PBEsol on HSE06 geometries gives Ge on Al's site next to O on N's site in wurtzite AlN (P63mc) (charge -1, spin 1/2, about C1 symmetry, nucleus: Al with 4 N at 1.87 to 1.90 Å, 5.04 Å from the atom with the most spin) (remark: this charge is never the stable one) a quadrupole coupling constant C_Q(²⁷Al) of 2.55 MHz and a site spin magnetisation (Voronoi-cell integration) of 0.006 electrons.
DD-PBE0 on HSE06 geometries gives a pair made of Al at the Y position and Al at the Y position in C-type Y₂O₃ (charge -1, spin 1/2, on the Y site with 6 O at a mean 2.28 Å and the Y site with 6 O at a mean 2.28 Å, about C1 symmetry, nucleus: Al with 4 O at 1.82 to 1.86 Å, part of the defect, 3.26 Å from the atom with the most spin) a quadrupole coupling constant C_Q(²⁷Al) of 14.1 MHz and a site spin magnetisation (Voronoi-cell integration) of 0.006 electrons.
HSE06 predicts that a pair made of Zr at the Al position and Ga at the Al position in α-Al₂O₃ (charge 0, spin 1/2, about C1 symmetry, nucleus: Al with 6 O at 1.80 to 2.00 Å, 3.25 Å from the atom with the most spin) (remark: this charge is never the stable one) has a quadrupole coupling constant C_Q(²⁷Al) of -4.48 MHz, an EFG asymmetry (V_xx − V_yy)/V_zz of 0.68, a site spin magnetisation (Voronoi-cell integration) of 0.006 electrons, a spin-up minus spin-down s occupation in the atom's PAW sphere of 0.002 electrons, a p-orbital spin population in the atom's PAW sphere of 0.001 electrons and an integrated d spin density inside the atomic PAW sphere of 0.002 electrons.
DD-PBE0 on HSE06 geometries gives a pair made of Y at the La position and Al at the La position in hexagonal La₂O₃ (P-3m1) (charge -1, spin 1/2, about Cs symmetry, nucleus: Al with 4 O at 1.78 to 1.82 Å, 1 Y at 3.19 Å and 2 La at 3.24 Å, part of the defect, 3.19 Å from the atom with the most spin) a quadrupole coupling constant C_Q(²⁷Al) of 8.85 MHz and a site spin magnetisation (Voronoi-cell integration) of 0.004 electrons.
r2SCAN on HSE06 geometries gives a pair made of W at the Hf position and Al at the Zr position in ordered Hf₀.₅Zr₀.₅O₂ (Pc) (polar orthorhombic phase, Hf and Zr in alternate (001) planes, charge -3, spin 1, about C1 symmetry, nucleus: Al with 6 O at 1.83 to 2.09 Å, part of the defect, 3.66 Å from the atom with the most spin) a quadrupole coupling constant C_Q(²⁷Al) of -6.19 MHz and a site spin magnetisation (Voronoi-cell integration) of 0.008 electrons.
PBEsol on HSE06 geometries gives a pair made of Ca at the Ga position and Al at the Ga position in monoclinic Ga₂O₃ (charge +1, spin 1, on the Ga site with 6 O at a mean 2.00 Å and the Ga site with 6 O at a mean 2.00 Å, about C1 symmetry, nucleus: Al with 6 O at 1.88 to 1.96 Å, part of the defect, 5.24 Å from the atom with the most spin) a quadrupole coupling constant C_Q(²⁷Al) of 2.19 MHz and a site spin magnetisation (Voronoi-cell integration) of -0.005 electrons.